Simulation summary

Within HSE, a (10-10)-oriented slab of Mo2Zn (about 12 Å thick ({211} on the underlying cubic axes), with Nb for the outermost Mo) is found to have a mean density of states in a window of roughly ±0.2 eV centred on EF of 0.415 states/eV per atom, a spin polarisation near the Fermi level of 23.13 % and a maximum local spin moment of 0.218 μB.